DFT results

PBEsol predicts that hydrogen at a Σ = 19 (331)[1-10] symmetrical tilt boundary in an fcc copper bicrystal (one solute per 1.11 nm² of boundary area) (remark: the same calculation in r2SCAN missed its lab check) has an E_seg,min (from a bulk Cu interstitial site, negative if bound) of -0.23 eV.